Computed values

Within PW91, RbLaZr2O6 (Amm2) (+1.6% biaxial strain in the (001) plane) is found to have a calculated E_g (direct) of 3.489 eV.
Within RPBE, a sheet of PbSe (lead selenide) is found to have an E_vac − E_VBM of 4.50 eV.
Within GFN1-xTB (tight binding), Ge7C (P-43m, No. 215) is found to have an electronic DOS in a window of about ±0.2 eV centered on the Fermi energy of 0.093 states/eV per atom, a G_H of 36.43 GPa, a Young's modulus (Voigt–Reuss–Hill average) of 95.48 GPa, an elastic modulus C11 of 125.3 GPa, an elastic modulus C12 of 63.18 GPa and an elastic modulus C44 of 40.51 GPa.
HfSi5N8 (Pm) was studied in GGA-PBE, where its directionally averaged hole effective mass (harmonic mean) equals 1.218 m_0.
Pb3Si2C3 (Amm2, No. 38) was studied in MS2, where its electronic DOS in a window of about ±0.2 eV centered on the Fermi energy equals 0.406 states/eV per atom.
Within GLLB-SC, a sheet of NbWReS6 (+1.2% biaxial strain in its plane) is found to have an electron effective mass of 1.13 m_0.
Within GGA-PBE, HgZn2Sn3P6 (P-4m2, No. 115) (+1% biaxial strain in the (110) plane) is found to have an atomic volume of 24.5 Å³ per atom.
Within GGA-PBE, layered LiTiO2 (R-3m, No. 166) (-0.8% uniaxial strain along [1-100]) is found to have an atomic volume of 9.2 Å³ per atom.
NiSi2 (Fm-3m) (-3% uniaxial strain along [001]) was studied in GGA-PBEsol, where its electronic DOS in a window of about ±0.2 eV centered on the Fermi energy equals 0.294 states/eV per atom, its ⟨v_F⟩ equals 6.538 10⁵ m/s, its strain-induced change in total energy equals 2.671 meV per atom and its axial stress under uniaxial loading (tensile positive) equals -2.283 GPa.
Within PET-MAD-S 1.6 (machine-learned potential), Ni2NH (P-4m2, No. 115) (at 16 GPa) is found to have an atomic volume of 7.7 Å³ per atom.
Within r2SCAN meta-GGA, VPbS2 (P63/mmc, No. 194) (-2% biaxial strain in the (11-20) plane) is found to have an ε_⊥ (normal to the (11-20) plane) of 0.952 %.
Ti6VSiC4 (P-6m2, No. 187) (+3% biaxial strain in the (10-10) plane) was studied in SevenNet-l3i5 (machine-learned potential), where its strain-induced change in total energy equals 20.67 meV per atom and its direction-averaged in-plane stress σ_ip (positive for tension) equals 8.716 GPa.